Calculations on a (110)-oriented film of Zr<sub>2</sub>TiCu intermetallic (about 11 Å thick) with GGA-PBEsol yield a cell parameter a of 4.330 Å, a lattice constant b of 7.728 Å, a mean nearest-neighbour distance of 2.758 Å and a z<sub>max</sub> − z<sub>min</sub> of the atomic positions of 8.730 Å.
With r²SCAN, we obtain for phosphorus replacing sulfur in beryllium cadmium sulfide BeCd<sub>3</sub>S<sub>4</sub> (space group P-43m) (1 in 16) a cell parameter a of 5.618 Å, a mean nearest-neighbor distance d<sub>NN</sub> of the dopant site of 2.166 Å and a lattice volume change on a per-atom basis of 0.149 %.
With HSE, we obtain for selenium replacing fluorine in KBrF<sub>4</sub> (space group I4/mcm) (1 in 16) a cell parameter a of 6.532 Å, a cell parameter along the c axis of 11.43 Å, a mean nearest-neighbor distance d<sub>NN</sub> of the dopant site of 2.290 Å and a lattice volume change on a per-atom basis of 9.993 %.
With r²SCAN, we obtain for Ca2Pt7GaSi3 (space group I-4m2) a cell parameter a of 4.027 Å and a cell parameter along the c axis of 27.50 Å.
With r²SCAN, we obtain for Cs<sub>6</sub>OTe<sub>2</sub> (space group P-3) a cell parameter a of 8.242 Å and a cell parameter along the c axis of 6.615 Å.
Calculations on magnesium replacing scandium (11-fold site) in Sc<sub>4</sub>Ir<sub>2</sub>Au intermetallic (space group R-3m) (1 in 16) with r²SCAN yield a cell parameter a of 4.587 Å, a cell parameter along the c axis of 22.04 Å, a ⟨d<sub>NN</sub>⟩ (dopant site, 11-fold coordination) of 2.972 Å and a lattice volume change on a per-atom basis of -0.572 %.
With r²SCAN, we obtain for silicon replacing germanium in ZnGePAs (space group I2<sub>1</sub>2<sub>1</sub>2<sub>1</sub>) (1 in 8) a cell parameter a of 5.531 Å, a lattice constant b of 5.571 Å, a cell parameter along the c axis of 10.92 Å, a ⟨d<sub>NN</sub>⟩ (dopant site, 4-fold coordination) of 2.320 Å and a lattice volume change on a per-atom basis of -0.619 %.
Calculations on dysprosium replacing lutetium in scheelite-type LuVO<sub>4</sub> (25% Dy) with GGA-PBEsol yield a cell parameter a of 4.968 Å, a cell parameter along the c axis of 10.99 Å, a ⟨d<sub>NN</sub>⟩ (dopant site, 8-fold coordination) of 2.341 Å and a lattice volume change on a per-atom basis of 1.033 %.
Calculations on chromium replacing cadmium in B1 CdS (1 in 27) with r²SCAN yield a cell parameter a of 5.442 Å, a ⟨d<sub>NN</sub>⟩ (dopant site, 6-fold coordination) of 2.533 Å and a lattice volume change on a per-atom basis of -0.650 %.
Calculations on arsenic replacing oxygen in spinel ZnGa<sub>2</sub>O<sub>4</sub> (1 in 16) with r²SCAN yield a cell parameter a of 8.490 Å, a ⟨d<sub>NN</sub>⟩ (dopant site, 4-fold coordination) of 2.349 Å and a lattice volume change on a per-atom basis of 5.941 %.
With r²SCAN, we obtain for strontium replacing lanthanum in La<sub>2</sub>C<sub>2</sub>N<sub>4</sub>O (space group C2/c) (1 in 8) a cell parameter a of 13.53 Å, a lattice constant b of 6.280 Å, a cell parameter along the c axis of 6.132 Å, a ⟨d<sub>NN</sub>⟩ (dopant site, 8-fold coordination) of 2.719 Å and a lattice volume change on a per-atom basis of 0.715 %.
With GGA-PBEsol, we obtain for La<sub>5</sub>Ge<sub>2</sub>Te (space group Fmmm) a cell parameter a of 11.55 Å, a lattice constant b of 11.55 Å and a cell parameter along the c axis of 13.83 Å.
Calculations on indium replacing hafnium (site 2 of 2) in a sheet of hafnium titanium selenide Hf<sub>3</sub>Ti<sub>2</sub>Se<sub>10</sub> (1 in 6) with GGA-PBEsol yield a cell parameter a of 3.622 Å, a lattice constant b of 15.79 Å, a z<sub>max</sub> − z<sub>min</sub> of the atomic positions of 3.392 Å, a ⟨d<sub>NN</sub>⟩ (dopant site, 6-fold coordination) of 2.752 Å and a relative variation of the area per atom of 0.368 %.
With r²SCAN, we obtain for β-Ti<sub>3</sub>Au a cell parameter a of 5.085 Å. In experiments on it, a = 5.1 Å (cP8).
With r²SCAN, we obtain for bismuth replacing mercury in magnesium cadmium mercury selenide Mg<sub>2</sub>CdHgSe<sub>4</sub> (space group I-42m) (1 in 4) a cell parameter a of 6.143 Å, a cell parameter along the c axis of 12.03 Å, a ⟨d<sub>NN</sub>⟩ (dopant site, 4-fold coordination) of 2.852 Å and a lattice volume change on a per-atom basis of 2.547 %.
With r²SCAN, we obtain for gray tin (Sn) a cell parameter a of 6.565 Å, a D<sub>calc</sub> of 5.572 g/cm^3, a mean nearest-neighbour distance of 2.843 Å and a smallest separation between two non-hydrogen atoms of 2.843 Å. Experimentally, it has a = 6.489 Å (gray, 298 K) and a density of 5.765 g/cm³ (gray tin).
Calculations on lithium replacing zinc (site 2 of 2) in CaZn intermetallic (space group P6<sub>3</sub>/mmc) (1 in 16) with r²SCAN (remark: doubtful: the k-mesh, or the interpolation on it, may be too coarse) yield a cell parameter a of 4.358 Å, a cell parameter along the c axis of 14.11 Å, a ⟨d<sub>NN</sub>⟩ (dopant site, 3-fold coordination) of 2.572 Å and a lattice volume change on a per-atom basis of 0.141 %.
With r²SCAN, we obtain for chlorine replacing oxygen (next to 1 Bi and 2 Ga) in gallium bismuth oxide GaBiO<sub>4</sub> (space group Cmmm) (1 in 16) a cell parameter a of 6.864 Å, a lattice constant b of 6.632 Å, a cell parameter along the c axis of 3.304 Å and a lattice volume change on a per-atom basis of 5.991 %.
With r²SCAN, we obtain for CuIn (space group P6/mmm) a cell parameter a of 5.317 Å, a cell parameter along the c axis of 4.510 Å, a D<sub>calc</sub> of 8.047 g/cm^3, a mean nearest-neighbour distance of 2.682 Å and a separation of the closest pair of atoms of 2.658 Å.
With r²SCAN, we obtain for the yttrium zirconium arsenide YZrAs (space group I4/mmm) a cell parameter a of 4.079 Å, a cell parameter along the c axis of 15.96 Å, a D<sub>calc</sub> of 6.380 g/cm^3, a mean nearest-neighbour distance of 2.931 Å and a separation of the closest pair of atoms of 2.884 Å.
With r²SCAN, we obtain for C substituting for N (site 7 of 8) in Hf6ZrNbN8 (space group P3m1) (12.5% C) a cell parameter a of 3.133 Å, a cell parameter along the c axis of 21.81 Å, a ⟨d<sub>NN</sub>⟩ (dopant site, 6-fold coordination) of 2.257 Å and a lattice volume change on a per-atom basis of 1.080 %.
Calculations on VCo2NiSi5 (space group P3m1) with r²SCAN yield a cell parameter a of 3.764 Å and a cell parameter along the c axis of 9.413 Å.
With r²SCAN, we obtain for the cadmium mercury zinc sulfide Cd<sub>2</sub>HgZn<sub>5</sub>S<sub>8</sub> (space group P1) a cell parameter a of 3.919 Å, a lattice constant b of 7.586 Å and a cell parameter along the c axis of 12.28 Å.
With r²SCAN, we obtain for In substituting for Zn (14-fold site) in Ir4Zn3Si (space group I4/mmm) (1 in 12) a cell parameter a of 4.222 Å, a cell parameter along the c axis of 12.11 Å, a ⟨d<sub>NN</sub>⟩ (dopant site, 14-fold coordination) of 2.832 Å and a lattice volume change on a per-atom basis of 1.640 %.
With r²SCAN, we obtain for cadmium replacing zinc in mercury zinc telluride Hg<sub>3</sub>Zn<sub>2</sub>Te<sub>5</sub> (space group F222) (1 in 6) a cell parameter a of 6.401 Å, a lattice constant b of 6.403 Å, a cell parameter along the c axis of 32.21 Å, a ⟨d<sub>NN</sub>⟩ (dopant site, 4-fold coordination) of 2.838 Å and a lattice volume change on a per-atom basis of 1.382 %.
With r²SCAN, we obtain for hafnium replacing zinc in zinc telluride ZnTe (25% Hf) a cell parameter a of 6.260 Å, a ⟨d<sub>NN</sub>⟩ (dopant site, 4-fold coordination) of 2.803 Å and a lattice volume change on a per-atom basis of 7.361 %.
With r²SCAN, we obtain for Cr substituting for V in VMo7 (space group P4/mmm) (1 in 4) a cell parameter a of 4.421 Å, a cell parameter along the c axis of 6.254 Å, a ⟨d<sub>NN</sub>⟩ (dopant site, 8-fold coordination) of 2.685 Å and a lattice volume change on a per-atom basis of -0.244 %.
Calculations on gold replacing lead in galena (PbS) (space group Fm-3m) (1 in 16) with r²SCAN yield a cell parameter a of 5.972 Å, a ⟨d<sub>NN</sub>⟩ (dopant site, 6-fold coordination) of 3.012 Å and a lattice volume change on a per-atom basis of -0.096 %.
With r²SCAN, we obtain for MgTiCu<sub>4</sub> intermetallic (space group F-43m) a cell parameter a of 6.875 Å.
With r²SCAN, we obtain for cobalt replacing rhodium in NbRhNi<sub>4</sub> intermetallic (space group F-43m) (1 in 4) a cell parameter a of 6.598 Å and a ⟨d<sub>NN</sub>⟩ (dopant site, 16-fold coordination) of 2.757 Å.
Calculations on silicon replacing antimony (site 3 of 7) in indium gallium aluminum antimonide In<sub>2</sub>Ga<sub>2</sub>Al<sub>3</sub>Sb<sub>7</sub> (space group P1) (1 in 14) with r²SCAN yield a cell parameter a of 4.372 Å, a lattice constant b of 7.619 Å, a cell parameter along the c axis of 13.32 Å, a ⟨d<sub>NN</sub>⟩ (dopant site, 4-fold coordination) of 2.484 Å and a lattice volume change on a per-atom basis of -1.893 %.
Calculations on phosphorus replacing oxygen (2-fold site) in magnesium vanadium oxide MgVO<sub>3</sub> (space group Cmcm) (1 in 18) with HSE yield a cell parameter a of 5.257 Å, a lattice constant b of 10.37 Å, a cell parameter along the c axis of 5.206 Å, a mean nearest-neighbor distance d<sub>NN</sub> of the dopant site of 2.015 Å and a lattice volume change on a per-atom basis of 2.710 %.